Simulation summary

compound & system & functional & remark & maximum O displacement from the ideal position [Å] \\
\hline
anatase TiO2 supercell of 16 formula units with 1 Mg and 1 W substituting for Ti & most stable configuration found, fully relaxed cell, orthorhombic Pmm2 & r2SCAN+rVV10 & not checked against measurements & 0.12 \\